{"compound": "bare (-111) surface of monoclinic HfO2", "system": "C atom (in C3H10NSi; bonded to 3 H and Si; one of 3 alike) of reacted SiMe3(NHSiMe3) (split into C3H9Si (on O) and C3H10NSi (on Hf)), coverage = 0.76/nm2", "method": "r2SCAN ΔSCF on r2SCAN+rVV10 geometries", "remark": "not checked against measurements; other products may be lower", "core-level C 1s binding-energy shift (relative to C bonded to 3 H and Si in gaseous SiMe3(NHSiMe3)) [eV]": -0.51, "initial-state part of the C 1s shift (relative to C bonded to 3 H and Si in gaseous SiMe3(NHSiMe3)) [eV]": 0.35, "final-state (screening) part of the C 1s shift (relative to C bonded to 3 H and Si in gaseous SiMe3(NHSiMe3)) [eV]": -0.86}
{"compound": "AlAs", "system": "point defect V_Al, most stable configuration of each charge state", "method": "HSE", "remark": "the same atoms are lower as another defect; the spin is unsure; a charge isn't stable at this strain; not checked against measurements", "(+1/0) transition level above the valence band maximum under -2% biaxial (001) in-plane strain, for the lowest-energy orientation [eV]": -0.021}
{"compound": "Si(100)-(2×1) with mixed OH/H termination, one OH and one H on every dimer, all OH on a common side of the row", "system": "etch step (*Si)2(*SiH)Si(OH) + HBr(g) → (*Si)2(*SiH)SiBr + H2O(g) (HBr replacing OH), periodic surface cell, 1.18 nm² in area", "method": "ωB97M-V//r2SCAN+rVV10", "remark": "not checked against measurements", "adsorption energy E_ads prior to reaction, with negative values for exothermic adsorption [eV]": -0.38, "energy change of reaction, separated reactants to products after desorption [eV]": -0.29, "ΔE_rxn (separated reactants → adsorbed products, before desorption) [eV]": -0.68, "desorption energy of the volatile product [eV]": 0.39}
{"compound": "gaseous AlH3(C2H4)", "method": "PBE0-D3(BJ)", "dipole moment [D]": 2.86, "E(HOMO) [eV]": -7.92, "calculated HOMO-LUMO separation [eV]": 6.55, "zero-point vibrational energy (ZPVE) [kJ/mol]": 192.1, "standard entropy S° at 298 K [J/(mol K)]": 307, "harmonic vibrational frequency of the most intense IR band [cm^-1]": 719}
{"compound": "gaseous SnH3(OMe)", "system": "name: trihydrido(methoxo)tin", "method": "binary-encounter-Bethe (BEB) theory on Hartree-Fock orbitals with an ωB97M-V threshold", "remark": "not checked against measurements", "⟨σ_ion v⟩ for Maxwellian electrons at kT_e = 2 eV [m³/s]": 1.9e-16, "⟨σ_ion v⟩ for Maxwellian electrons at kT_e = 3 eV [m³/s]": 1.7e-15, "⟨σ_ion v⟩ for Maxwellian electrons at kT_e = 5 eV [m³/s]": 1.2e-14, "⟨σ_ion v⟩ for Maxwellian electrons at kT_e = 10 eV [m³/s]": 6.4e-14}
{"compound": "second intermediate in the cleavage of the Si–Ge bond of the SiGe cluster model SiH3-GeH3 by HF2⁻ in aqueous solution", "system": "3 further explicit waters, etchant at 1 mol/L, associative path; at this point: with the bond broken and a new group on the center", "method": "ωB97M-V/SMD//B3LYP-D4", "intrinsic atomic orbital partial charge on the central silicon atom [e]": 1.08, "intrinsic atomic orbital (IAO) charge of the departing germanium [e]": -0.39, "new-bond Si–F Wiberg index": 0.56}
{"compound": "P-doped 2H-MoS2 (P63/mmc, 6.25% of S sites substituted, 2.3×10²¹ cm⁻³)", "system": "layered crystal in bulk form, neutral dopant superlattice, r2SCAN+rVV10 cell parameters of the undoped host, SOC excluded", "method": "TASK on r2SCAN+rVV10 geometries", "remark": "the same calculation in HSE06 missed its lab check", "rigid-band optical effective mass of the undoped host along the c axis at the same hole density [mₑ]": 1.17, "conductivity effective mass perpendicular to c for the undoped host with rigid bands at the same hole concentration [mₑ]": 0.853}
{"compound": "adsorbed CH3C on the (111) surface of nickel", "system": "slab area 0.85 × 10⁻¹⁴ cm² per cell", "method": "optB88-vdW//rev-vdW-DF2", "remark": "not checked against measurements", "ΔEf per adsorbate at 1.2 nm^-2 vs. CH4(g) and H2(g), mean [eV]": 1.27, "ΔEf per adsorbate at 3.5 nm^-2 vs. CH4(g) and H2(g), mean [eV]": 1.27, "ΔEf per adsorbate at 4.7 nm^-2 vs. CH4(g) and H2(g), mean [eV]": 1.26, "ΔEf per adsorbate at 5.9 nm^-2 vs. CH4(g) and H2(g), mean [eV]": 1.30, "ΔEf per adsorbate at 7.1 nm^-2 vs. CH4(g) and H2(g), mean [eV]": 1.35, "ΔEf per adsorbate at 8.3 nm^-2 vs. CH4(g) and H2(g), mean [eV]": 1.42}
{"compound": "amorphous SiO2 containing one OH for every six silicon atoms (simulated as Si36O75H6)", "system": "reaction Si-OH + HF → Si-F + H2O of one molecule with one Si-OH bond, for cleavage of one 1.6 Å bond chosen for its low final-state energy, with attack on Si bound to 4 O and the leaving-group O joining 1 H and 1 Si at 118°", "method": "r2SCAN+rVV10", "remark": "not checked against measurements; the glass is a bond-switching model", "reactant complex energy with respect to the isolated molecule and the empty glass [eV]": -0.34}
{"compound": "wurtzite-structure Al0.67Sc0.33N with 8.33% of its cation sites occupied by La", "system": "(0001) film, in-plane biaxial strain +2%, a single quasi-random Al28Sc16La4N48 configuration", "method": "GGA-PBEsol", "remark": "the same calculation in r2SCAN+rVV10 missed its lab check", "kt² [%]": 28.0}
{"compound": "InAs", "system": "point defect N_i", "method": "HSE", "remark": "a lower state may be missing; this method missed its lab check on levels", "zero-phonon line for hole capture in charge state 0 [eV]": 0.27}
{"compound": "gaseous PH2(SiMe3)", "system": "name: (trimethylsilyl)phosphine", "method": "binary-encounter-Bethe (BEB) theory on Hartree-Fock orbitals with an ωB97M-V threshold", "remark": "not checked against measurements", "total cross section for ionization by electron impact at 70 eV [Å²]": 16.3, "total cross section for ionization by electron impact at 100 eV [Å²]": 15.5, "total cross section for ionization by electron impact at 200 eV [Å²]": 11.8, "total cross section for ionization by electron impact at 500 eV [Å²]": 6.73, "total cross section for ionization by electron impact at 1000 eV [Å²]": 4.03}
{"compound": "2H-MoS2 (P63/mmc) with Ta on 4.17% of the Mo sites (7.7×10²⁰ cm⁻³)", "system": "bulk layered crystal, periodic array of neutral dopants, at the undoped r2SCAN+rVV10 lattice, no spin-orbit coupling", "method": "TASK on r2SCAN+rVV10 geometries", "remark": "not checked against measurements", "hole–dopant scattering potential (rms matrix element × cell volume) for states 0.66 Å⁻¹ apart and 0.62 eV from the band edge [eV Å³]": 94}
{"compound": "chlorinated α-Al2O3(0001) surface with 5.1 terminal Cl/nm² and 5.1 bridging OH/nm²", "system": "etch step *AlCl + *O + HF(g) + H2O(g) → *AlCl-F + *O-H + H2O(g) (HF splitting its H-F bond over AlCl and O, with H2O as the proton's relay), simulation box with 1.37 nm² in-plane area", "method": "r2SCAN+rVV10", "remark": "the saddle covers only a later part of the step", "zero-point correction to the activation barrier (from the start of the path) [eV]": -0.03, "vibrational zero-point correction to the saddle-point energy relative to the infinitely separated reactants [eV]": 0.17}
{"compound": "gas-phase dissociative ionization e⁻ + 1,3-C4H6 → CH2CHCCH2 + H⁺ + 2 e⁻", "system": "parent molecule: 1,3-butadiene", "method": "ωB97M-V//ωB97X-D3(BJ)", "0 K thermochemical limit for the reaction [eV]": 17.65}
{"compound": "SiC", "space_group": "P63mc, no. 186", "system": "1/3[-1100](0001) slip, 4H polytype, glide set, p = 10×10²⁰ cm⁻³ (free holes)", "method": "PBEsol on r2SCAN geometries", "remark": "not checked against measurements", "γ_usf with in-plane atomic positions held fixed and relaxation along the plane normal [mJ/m²]": 2519, "GSFE at full slip (normal relaxation only) [mJ/m²]": 15.5}
{"compound": "gas-phase dissociative electron attachment e⁻ + Si(NMe2)3(OMe) → Si(NMe2)3 + OCH3⁻", "method": "r2SCAN-D4//ωB97X-D3(BJ)", "remark": "not checked against measurements", "0 K thermochemical limit for the reaction [eV]": 3.41}
{"compound": "the fourth transition state in the aqueous cleavage of the Si-O bond of Si(OSiH3)2F-OSiH3 (a cluster model of SiO2) by water (helped by H3PO4)", "system": "3 further explicit waters, etchant at 1 mol/L, associative path; at this point: Si-O breaks", "method": "B3LYP-D4/C-PCM", "Si(central)–O(leaving) bond length [Å]": 2.311, "absolute value of the imaginary frequency [cm^-1]": 124}
{"compound": "Cl-terminated Ge(001)-(2×1)", "system": "reaction SiH3(g) + Cl* → SiH3Cl(g) (abstraction by a radical) at a surface Ge atom, slab model with a 2.56 nm² lateral cell", "method": "rev-vdW-DF2//r2SCAN+rVV10", "remark": "not checked against measurements", "energy change on going from the separated reactants to the separated products [eV]": -1.12, "ΔE_rxn from the separated reactants to the adsorbed products, prior to desorption [eV]": -1.41, "desorption energy of the gas-phase product [eV]": 0.30}
{"compound": "anatase-phase TiO2 with 2 Ti replaced by Y and 2 O replaced by F in a cell of 8 formula units", "system": "lowest-energy configuration found, relaxed to zero stress, space group P-1", "method": "r2SCAN+rVV10", "remark": "not checked against measurements; the anatase cell is partly reconstructed", "calculated band-gap energy [eV]": 2.90}
{"compound": "transition state in the aqueous cleavage of the Ti-N bond of Ti(OOH)(OH)2-NHTi(OH)3 (a cluster model of titanium nitride in peroxide) by acid hydrolysis with H3O⁺", "system": "3 further explicit waters, etchant at 1 mol/L, hydrolysis; at this point: Ti-N breaks", "method": "ωB97M-V/SMD//B3LYP-D4", "bond order (Wiberg) of the Ti–N linkage to the departing fragment": 0.08, "intrinsic atomic orbital partial charge on the central titanium atom [e]": 1.49, "intrinsic atomic orbital (IAO) charge of the departing nitrogen [e]": -0.88}
{"compound": "Ti2N", "space_group": "P42/mnm", "system": "interstitial Al", "method": "PBEsol on r2SCAN geometries", "remark": "not checked against measurements", "heat of solution of Al from bulk aluminum [eV]": 4.52}
{"compound": "reaction Mo(CH2CHCH2)Cp(CO)2(g) + 4 HCHO(g) → Mo(s) + 4 C2H2(g) + 6 CO(g) + 5 H2(g)", "method": "ωB97M(2) with measured sublimation enthalpies", "remark": "the same calculation in ωB97M-V missed its lab check", "enthalpy of reaction at 298 K [eV]": 9.23}
{"compound": "reduced-density amorphous InGaZnO4 (ρ = 4.75 g cm⁻³)", "system": "Zn atom (bonded to 4 O at 1.91 to 2.18 Å), pristine, quenched model 7", "method": "r2SCAN with semicore states", "remark": "such values missed their lab check; a learned potential made the glass", "zinc-67 quadrupolar coupling C_Q [MHz]": 27.1}
{"compound": "hydroxylated α-cristobalite SiO2(101) surface with a single-silanol density of 4.9 OH/nm²", "system": "etch step (*NH)2(*O)SiF + HF(g) + HF(g) → (*NH)(*O)SiF2···*NH2 + HF(g) (HF adding across the Si-N back bond, with a second HF as the proton's relay; NH in place of two of the site's O neighbours), periodic surface cell, 1.63 nm² in area", "method": "ωB97M-V//r2SCAN+rVV10", "remark": "r2SCAN+rVV10 missed its lab check on barriers; a higher saddle may lie on the way; the saddle covers only a later part of the step; the saddle covers only part of the step", "backward barrier from the adsorbed product state [eV]": 0.41}
{"compound": "Ta at the coincidence interface of Mo(110) with TiN(001)", "system": "most stable site, one solute atom per 0.84 nm², matched at 12:10 surface cells, rotated by 26.2°, TiN strained by -1.9% and -4.1%", "method": "r²SCAN", "remark": "an idealized interface, with no sites tried inside the TiN", "shortest Ta-N distance from the solute [Å]": 2.22, "shortest Ta-Mo distance from the solute [Å]": 2.60, "shortest Ta-Ti distance from the solute [Å]": 2.84, "net atomic charge of the Ta solute (Bader) [e]": 0.68, "Voronoi cell volume of the Ta solute [Å3]": 17.1}
{"compound": "gas-phase dissociative electron attachment e⁻ + SbH2Me → SbHMe⁻ + H", "method": "ωB97M-V//ωB97X-D3(BJ)", "remark": "not checked against measurements", "0 K thermochemical limit for the reaction [eV]": 1.72}
{"compound": "a-In–Ga–Zn–O with cation ratio In:Ga:Zn = 1:1:4", "system": "O atom (bonded to 2 In and 2 Zn; 2.90 Å from the defect) at interstitial H (charge -1; as H on metal; nearest metals Zn at 1.6 Å, Zn at 1.7 Å, Zn at 2.9 Å, Ga at 3.2 Å and In at 3.5 Å)", "method": "HSE06 on r2SCAN geometries", "remark": "such values missed their lab check; a learned potential made the glass; usually not the lowest form at this charge; includes a lasting rearrangement of the glass", "¹⁷O C_Q [MHz]": -3.17}
{"compound": "amorphous Si3N4 with 4.3×10¹⁴ cm⁻² NH2 and 4.3×10¹⁴ cm⁻² NH", "system": "reaction [C6H4N3]* + MoCl5 → Cl* + [C6H4N3]MoCl4 at a full inhibitor layer of benzotriazole (bound by benzotriazole + NH2* → C6H4N3* + NH3; 3.4 per nm²), less one molecule per cell,, 10 Pa gas pressure, 1.16 nm² cell", "method": "transition-state theory on r2SCAN+rVV10", "remark": "not checked against measurements; its edge-sharing tetrahedra may be unusually reactive; one patch of a glass that a learned potential made; the slab has a lower form; with estimated vibrations", "base-10 logarithm of the per-site net rate in s⁻¹ at 250 °C, assuming no competing reactions": -1.2, "base-10 logarithm of the per-site net rate in s⁻¹ at 400 °C, assuming no competing reactions": -1.4, "base-10 logarithm of the per-site net rate in s⁻¹ at 550 °C, assuming no competing reactions": -1.5}
{"compound": "O atom loss from gaseous ReOF3 to form ReF3", "method": "CCSD(T)//ωB97X-D3(BJ)", "remark": "not checked against measurements", "BDE(0 K) [eV]": 6.20}
{"compound": "slab model of the orthorhombic Pca21 ZrO2 (101) surface (free-standing, 8 cation layers)", "system": "c as the polar axis, biaxial strain of -3%, OH⁻/H⁺ adsorbed on the positive/negative polar surfaces, 1 each per 35 Å²", "method": "r2SCAN+rVV10", "remark": "not checked against measurements", "mean d(M–O_2c) at the P⁺ surface [Å]": 2.01, "mean Bader partial charge on oxygen atoms bridging 2 cations at the face toward which the polarization points [e]": -1.27, "mean d(M–O_3c) at the P⁺ surface [Å]": 2.19, "mean Bader partial charge on oxygen atoms bridging 3 cations at the face toward which the polarization points [e]": -1.33, "mean length of the bonds from OH to its 2 coordinating metal ions at the positive polar termination [Å]": 2.23, "average Bader charge of OH coordinated to 2 cations on the positively polarized surface [e]": -0.70}
{"compound": "the Pd adatom on Pd/Si-terminated Fe2P-type Pd2Si(11-21)", "system": "top atoms shifted to the lowest form found in the cut's own cell", "method": "r2SCAN + transition-state theory with r2SCAN vibrations", "remark": "this method missed its lab check on pure metals' adatoms; the vibrations may not be converged with the k-points; the crystal distorts easily, so it may depend on the cell; may be far off, as the crystal is nearly unstable; the path runs obliquely to this direction", "log10 of the defect diffusion coefficient along [11-2] in cm²/s at 300 °C": -7.8, "log10 of the surface mass-transport diffusivity δD (cm³/s) at 100 °C along [11-2], stoichiometric crystal": -30.0, "log10 of the surface mass-transport diffusivity δD (cm³/s) at 300 °C along [11-2], stoichiometric crystal": -22.6, "log10 of the surface mass-transport diffusivity δD (cm³/s) at 400 °C along [11-2], stoichiometric crystal": -20.5}